Simulation summary

| Crystal | Symmetry | Case | Method | Remark | Result |
|---|---|---|---|---|---|
| a-SiO2 terminated by OSi(CH3)3 (2.1 nm⁻²) and OH (2.1 nm⁻²) | - | surface C atom (bonded to 3 H, and to C of the adsorbate; 0.1 Å above the adsorbate-free surface's top heavy atom) beside reacted CF3COOH (turned into C3H4F3O2 (with CH3 from the slab, on Si)), θ = 0.69 nm⁻² | r2SCAN ΔSCF on r2SCAN+rVV10 geometries | its lab check passed, but had no case like this; one small patch, and a learned potential made the glass; the surface is metastable, as it has a lower form; other products may be lower | C 1s BE (vs. E_vac of the adsorbate-free surface, one-point calibration to experiment) 289.93 eV |
| amorphous oxide of In and Zn in the atomic ratio 2:1 | - | Zn atom (with a share of the trapped electrons; neighbours O at 2.01, 2.04 and 2.09 Å; nearest metal In at 2.84 Å; 1.75 Å from the defect) at an O vacancy holding one H (charge -1; as H on metal; the missing O was bonded to 2 In and 2 Zn; nearest metals Zn at 1.8 Å, In at 1.8 Å, Zn at 2.3 Å, In at 2.3 Å and Zn at 3.3 Å) | r2SCAN | such values missed their lab check; a learned potential made the glass; the structure isn't a minimum in HSE06; it may ionize in a larger cell; metals trap two of the electrons, and in HSE06 such forms are almost never as stable as charge +1 | ⁶⁷Zn quadrupole coupling constant (C_Q) 22.9 MHz; η (EFG) 0.68 |
| amorphous InGaZnO_x (In/Ga/Zn molar ratio 1/4/1) | - | O atom (bonded to 2 Ga and 1 Zn; 3.31 Å from the defect) at an O vacancy holding two H (charge +2; as one H on metal and a hydroxyl; the missing O was bonded to 2 Ga and 1 Zn; nearest metals Ga at 1.9 Å, Ga at 2.2 Å, Zn at 2.6 Å, Ga at 3.0 Å and Ga at 3.6 Å) | HSE06 on r2SCAN geometries | such values missed their lab check; a learned potential made the glass | nuclear quadrupole coupling constant C_Q of ¹⁷O 3.49 MHz |
| α-Al2O3 | R-3c | Pd on Al's site, charge 0, spin 1/2, about C1 symmetry, nucleus: O with 4 Al at 1.83 to 2.01 Å, 4.24 Å from the atom with the most spin | r2SCAN on HSE06 geometries | in a test radical the isotropic part was over 25% off the all-electron value | isotropic ¹⁷O hyperfine constant A_iso -5.60 MHz; electron–nuclear dipolar coupling constant T for ¹⁷O (A∥ = A_iso + 2T) -1.44 MHz |
| HfO2/GaN(0001) interface with a nearby oxygen vacancy | - | 0.8 Å into the amorphous HfO2 from interface 1, the Ga face, (0001), of GaN against HfO2, total charge +2, reaction: H in the O vacancy + H on a nearby anion → the vacancy + H2 | r2SCAN | one path at one site in one model; may include a change elsewhere in the stack; not checked against measurements | activation energy of the reverse reaction 0.28 eV |
| amorphous InGaZnO_x (In/Ga/Zn molar ratio 4/2/3) | - | O atom (bonded to 3 In; 3.14 Å from the defect) at an O vacancy with one H 3.7 Å away (charge -1; as H on metal; the missing O was bonded to 1 In, 1 Ga and 2 Zn; the metals nearest to the vacant site are Zn at 1.6 Å, In at 2.0 Å, In at 2.2 Å, Zn at 2.3 Å and Ga at 3.0 Å) | LAK on r2SCAN geometries | such values missed their lab check; a learned potential made the glass; it may ionize in a larger cell; metals trap two of the electrons, and in HSE06 such forms are almost never as stable as charge +1 | nuclear quadrupole coupling constant C_Q of ¹⁷O 5.30 MHz |
| 4H-SiC | - | chlorine–carbon defect pair (Cl(C)–C(i)), at the h site of C, total magnetic moment 0 μ_B for q = +1 and 1 μ_B for q = 0, metastable configuration for q = +1 | HSE06 | it has rearranged away from the named sites; such values missed their lab check | energy released on relaxing charge state +1 from the equilibrium geometry of charge state 0 to its own 0.49 eV; Huang–Rhys factor S for relaxation in charge state +1 from the geometry of charge state 0 7.6; effective phonon energy at charge +1, +1/0 configuration coordinate 59 meV; energy released on relaxing charge state 0 from the equilibrium geometry of charge state +1 to its own 0.47 eV; Huang–Rhys factor S for relaxation in charge state 0 from the geometry of charge state +1 7.1; effective phonon energy at charge 0, +1/0 configuration coordinate 60 meV |
| bare AlN(10-10) | - | ordered monolayer of the carboxylic acid C12H24O3 (R-COOH → RCOO* + H*, R = 11-hydroxyundecyl, H* on a surface anion) | optB88-vdW on rev-vdW-DF2 geometries | not checked against measurements; a small difference, which magnifies errors | reaction energy per additional molecule as coverage goes from 2.59 to 3.24 nm⁻² (negative if favourable) -6.1 eV; reaction energy per additional molecule as coverage goes from 3.24 to 4.32 nm⁻² (negative if favourable) -4.2 eV |
| Co at the Σ19 (331)[1-10] symmetric tilt grain boundary in fcc Cu | - | taking the place of copper atoms, 3.59 solute atoms per square nanometre | LDA + Landauer transport | the same calculation in r2SCAN missed its lab check on pure metals' clean boundaries; the solute hardly binds there; the solute's site lies off the boundary plane; what a magnetic solute adds depends strongly on the functional; may not be converged | spin-up specific resistance 0.515 fΩ m²; spin-down RA product 1.17 fΩ m² |
| amorphous In-Ga-Zn oxide (In:Ga:Zn = 2:1:3) | - | O atom (neighbours Ga at 1.87 Å (which has 5 O), Zn at 1.97 Å (4 O), In at 2.18 Å (6 O), In at 2.49 Å (6 O)), defect-free, quenched sample 6, 1 eV broadening, energy scale calibrated to ZnO's measured peak | r2SCAN with a full core hole | such values missed their lab check; a learned potential made the glass | leading-edge position of the O K-edge XAS at σ_abs = 0.25 Mb 531.65 eV; normalized first moment of the O K-edge XAS spectrum over 528–548 eV 539.11 eV; energy of the 1st of 5 peaks in the oxygen K-edge X-ray absorption spectrum 534.7 eV; O K-edge absorption peak energy (2nd of 5 peaks) 537.3 eV; energy of the 3rd of 5 peaks in the O K-edge XAS spectrum 540.5 eV; photon energy of the 4th of 5 absorption maxima at the oxygen K edge 543.8 eV |
| amorphous Ta2O5 network | - | one triplet O2 molecule | r2SCAN+rVV10 | not checked against measurements; a learned potential made the glass; the search can miss sites where the gas takes an electron or reacts | median over 5 cells of the minimum solution energy (relative to the free gas, negative if bound) -0.07 eV; ZPE-corrected solution energy at the most stable site (relative to the free gas, negative if bound, median of 5 cells) -0.02 eV |
| bare monoclinic-phase HfO2 (-111) substrate | - | surface Hf atom (bonded to 6 O, and to Cl of the adsorbate; 1.1 Å below the adsorbate-free surface's top heavy atom; one of 2 alike) beside intact adsorbed AlCl3, θ = 0.76 nm⁻² | PBEsol ΔSCF on r2SCAN+rVV10 geometries | its lab check passed, but had no case like this; its calibration, in a metal, may not carry over; less sure for a transition metal in a compound | Hf 4f7/2 BE (vs. E_vac of the adsorbate-free surface, one-point calibration to experiment) 21.42 eV |
| the reaction CH3CH2OH* → CH3CH2O* + H* on Mo(110) precovered with 10.7 O per nm² | - | 1.12 nm² cell | harmonic transition-state theory on rev-vdW-DF2 | this method missed its lab check on clean surfaces' barriers; the layer has a lower arrangement that the search missed | 200 °C forward rate constant, log10(k/s⁻¹) 7.5; 300 °C forward rate constant, log10(k/s⁻¹) 8.5; 400 °C forward rate constant, log10(k/s⁻¹) 9.1 |
| conversion of adsorbed CH2C(O)O and adsorbed oxygen into adsorbed CHC(O)O and adsorbed OH on Pt(111) | - | - | optB88-vdW//rev-vdW-DF2 | the same calculation in rev-vdW-DF2 missed its lab check | E_TS − E_IS, with the reactants adsorbed separately as the initial state 1.32 eV |
| gaseous [MgBr2]2 | - | name: magnesium dibromide dimer | CCSD(T)//ωB97X-D3(BJ) | - | first vertical ionization energy 10.48 eV |
| hydroxylated hexagonal La2O3(0001), with 10.0 OH per nm² | - | Hf atom (bonded to 4 Cl, and to 2 O of the surface) of intact adsorbed HfCl4, coverage 0.83 per nm² | r2SCAN ΔSCF on r2SCAN+rVV10 geometries | its lab check passed, but had no case like this; one of several forms of this termination; the surface is metastable, as it has a lower form; its calibration, in a metal, may not carry over; a bond of the surface opens; a little less sure, as it converged slowly; less sure for a transition metal in a compound | Hf 4f7/2 BE (vs. E_vac of the adsorbate-free surface, one-point calibration to experiment) 20.28 eV |
| germanium (100) surface in the 2×1 reconstruction with one fluorine atom at each end of every dimer | - | etch step (*Ge)2GeF2 + HCl(g) → (*Ge)GeClF2 + *GeH (HCl breaking the Ge-Ge back bond; once the site has reacted with 1 F2), lateral cell size: 1.28 nm² | HSE06-D3(BJ)//r2SCAN+rVV10 with a ωB97M-V cluster correction | r2SCAN+rVV10 missed its lab check on barriers | ΔE‡ relative to the adsorbed reactants 2.01 eV; transition-state energy relative to the separated reactants 1.71 eV; activation energy of the reverse reaction 1.82 eV; overall energy barrier (largest rise from any state to a later one) 2.01 eV |
| amorphous In-Ga-Zn oxide (In:Ga:Zn = 1:3:2) | - | Ga atom (bonded to 4 O; 2.53 Å from the defect) at interstitial H (charge +1; as a hydroxyl; nearest metals Ga at 2.4 Å, Ga at 2.5 Å, Ga at 2.5 Å, Zn at 2.6 Å and In at 3.1 Å) | HSE06 on r2SCAN geometries | such values missed their lab check; a learned potential made the glass; the sign means little, as η is near 1 | C_Q (e²qQ/h) of ⁷¹Ga -21.2 MHz |
| amorphous InGaZnO_x (In/Ga/Zn molar ratio 3/2/1) | - | O atom (of a hydroxyl; neighbours Zn at 2.05 Å (which has 5 O), In at 2.16 Å (6 O), In at 2.63 Å (6 O); H at 0.975 Å; 0.97 Å from the defect) at interstitial H (charge +1; as a hydroxyl; nearest metals Zn at 2.4 Å, Ga at 2.5 Å, In at 2.6 Å, In at 2.9 Å and Ga at 3.0 Å), smeared by 1 eV, energy axis anchored to the peak position measured for ZnO | r2SCAN with a full core hole | not checked against measurements; a learned potential made the glass | cross section at the 1st of 2 maxima in the O K-edge NEXAFS spectrum 1.00 Mb; O K-edge XAS intensity at the top of peak 2 of 2 (as a cross section) 1.36 Mb |
| amorphous InGaZnO_x (In/Ga/Zn molar ratio 3/1/2) | - | Ga atom (with a share of the trapped electrons; neighbours O at 1.87, 1.97 and 2.01 Å; nearest metal Zn at 2.47 Å; 4.79 Å from the defect) at interstitial H (charge -1; as a hydroxyl; nearest metals Ga at 2.3 Å, Zn at 2.6 Å, In at 2.7 Å, Ga at 2.8 Å and In at 2.8 Å) | r2SCAN | not checked against measurements; a learned potential made the glass; it may ionize in a larger cell; metals trap two of the electrons, and in HSE06 such forms are almost never as stable as charge +1; without the cell's charged background, about 0.2 eV higher per unit of positive charge; with the core hole its sign may differ | initial-state Ga 1s core-level shift (CLS) from the mean Ga binding energy in the defect-free film -0.35 eV; initial-state Ga 1s core-level binding energy shift relative to the same atom in the defect-free structure -0.42 eV |
| organosilicate glass (SiCOH) with one methyl group to each Si (modelled as Si22C22O33H66) | - | reaction Si-O + CH3OH → Si-OCH3 + H-O of one molecule with one Si-O bond, at one 1.63 Å bond picked as typical, with the attacked Si bonded to 3 O and 1 C, and the leaving O to 2 Si at an angle of 148° to the bond | PBE0-D3(BJ) on r2SCAN+rVV10 geometries | barely checked against measurements; the glass is a bond-switching model; probably about 0.2 eV too low, to judge by coupled cluster on molecules | reaction barrier measured from the free molecule and the empty glass 1.56 eV; E_act with respect to the molecule's most favorable state next to the bond 1.84 eV |
| C in place of O with additional H near the interface of amorphous SiO2 atop amorphous InGaZnO4 in model 2 | - | z = 6.6 Å into amorphous InGaZnO4, with z = 0 at interface 1 | HSE06 | one site in one model; one charge is only metastable; the glass itself may hold the carrier; a nearby site is lower; a lower state of another sort isn't counted; includes a wider rearrangement of the stack; its depth differs with its charge; this method missed its lab check | ε(+3/+2) − E_VBM, a-InGaZnO4 -0.04 eV |
| Si-N cleavage by aqueous HF/H3PO4 in a Si(CH3)(NH2)2-NHSiH3 cluster representing SiCN | - | 1 M pre-complexed etchant, +3 explicit H2O, associative route | ωB97M-V/SMD//B3LYP-D4 | this method missed its lab check; probably overstates the barrier, as another protonated group would leave first; another of the molecules may react from a side branch more easily; ωB97M-V's Si-N barriers are far below those from measured etch rates | gas-phase electronic term ΔE‡_gas of the Gibbs energy of activation at 25 °C 131.8 kJ mol⁻¹; ΔΔG‡_solv (continuum model, 25 °C) -90.1 kJ mol⁻¹; ZPE correction to the activation free energy at 25 °C 0.7 kJ mol⁻¹; thermal contribution to the activation enthalpy (excluding zero-point energy) at 25 °C -1.3 kJ mol⁻¹; entropic barrier −TΔS‡ at 25 °C 1.8 kJ mol⁻¹ |
| [WO3(C6H5O)(OH)]²⁻ dissolved in water | - | distorted trigonal bipyramidal, singlet, ligand bound by 1 phenolic O; ligand, in any protonation state: phenolate | ωB97M-V/SMD//B3LYP-D4 with no outer waters | - | W IAO atomic charge 2.02 e; intrinsic atomic orbital charge on the phenolate ligand -0.72 e; mean q_IAO per oxo ligand -0.91 e; hydroxide ligand IAO charge -0.55 e; max q_IAO(H) 0.382 e |